Calculated properties

Formula & Space group & System & Method & Remark & Ionization energy [eV] & observed \\
\hline
YInSSe$_2$ & R3m, No. 160 & 2D slab, 1 layer & HSE06@PBE & doubtful & 7.45 & - \\
orthorhombic silver indium sulfide & - & (010) surface, 8.2 Å film & LDA & - & 6.09 & - \\
InGaO$_3$ & R$\bar{3}$, No. 148 & (0001) surface, 9.4 Å film & PBE & - & 6.40 & - \\
CdI2-type hafnium disulfide & - & 2D slab, 1 layer & LDA & - & 6.49 & - \\
rock-salt YN & Fm-3m & (110) surface, 3.4 Å film & PBEsol & - & 2.71 & - \\
CsI (cesium iodide) & - & (001)-oriented film, about 8 Å thick, with Rb for the outermost Cs & LDA & - & 5.77 & - \\
WSSe & P-3m1 & sheet, 2 layers & PBE+D3(BJ) & - & 5.58 & - \\
ordered Sc$_{0.5}$Al$_{0.5}$N & R$\bar{3}$m, No. 166 & (10$\bar{1}$0) surface, 5.3 Å film & PBEsol & - & 4.55 & - \\
Ga2TeS & - & sheet & HSE06@PBE & - & 6.02 & - \\
SnSSe & P6$_3$mc, No. 186 & 2D slab, 1 layer & PBE+D3(BJ) & doubtful & 6.30 & - \\
Pt$_3$Se$_4$S$_2$ & R3, No. 146 & 2D slab, 2 layers & optB88-vdW & doubtful & 5.13 & - \\
InGaAlAs$_3$ & Imm2, No. 44 & (010) surface, 8.2 Å film & r²SCAN & - & 5.27 & - \\
GaAlNAs & R3m, No. 160 & (11$\bar{2}$0) surface, 7.1 Å film & r2SCAN+D3(BJ) & - & 5.17 & - \\
rock-salt scandium nitride & Fm$\bar{3}$m, No. 225 & (110) surface, 16.0 Å film & r2SCAN+rVV10 & - & 3.53 & - \\
C & - & Li substituting for C in a sheet, 3.12% Li & r2SCAN+rVV10 & doubtful & 3.45 & - \\
rock-salt potassium fluoride & - & (001) surface, 5.3 Å film & HSE06@PBE & - & 7.77 & KF (Fm-3m): ionisation energy 10.44 eV (photoelectric threshold) \\